First-principles data

NH2OH + Si2H6 reaction yielding SiH2(ONH2)(SiH3) + H2 in water, undissociated species, c = 1 mol/L, pure H2O as implicit solvent only / r2SCAN-D4/SMD//B3LYP-D4 (remark: checked against only a few measurements) / reaction free energy at 25 °C: -43.8 kJ/mol
reaction AlClI3* → AlI3* + Cl* on Al-terminated D023-ZrAl3(110) / harmonic transition-state theory on r2SCAN+rVV10//rev-vdW-DF2 (remark: the same calculation in rev-vdW-DF2 missed its lab check on barriers; an earlier saddle may be higher) / log10 of the rate constant of the forward reaction in s⁻¹ at 200 °C: 4.1 / log10 of the rate constant of the forward reaction in s⁻¹ at 300 °C: 5.6 / log10 of the rate constant of the forward reaction in s⁻¹ at 400 °C: 6.6 / log10(k_rev/s⁻¹) at 300 °C, per site at unit coverages: -4.0
AlTa2C [P6_3/mmc], N_i diffusion, highest saddle point for diffusion in the (001) plane, N coordinated by 2 Al and 1 Ta / r²SCAN (remark: rough, from a coarse k-mesh) / relaxation volume: 4.3 Å^3
missing As atom with added O near the Al2O3-on-Ga-terminated-GaAs(001) interface, GaAs side, 1.7 Å from interface 1, i.e. the upper (001) face of GaAs with cation termination meeting Al2O3 / r²SCAN (remark: one site in one model; the defect moves or rebonds away from this site; includes a wider rearrangement of the stack; a lower state of another sort isn't counted; not checked against measurements) / E_b(O) at constant q = +1 (vs. free O atom, E_b > 0 means bound): 6.02 eV / energy gain upon attaching an isolated oxygen atom with the electron chemical potential at the VBM of GaAs: 6.02 eV / E_bind(O) (isolated-atom reference, exothermic positive, E_F at midgap of GaAs): 6.02 eV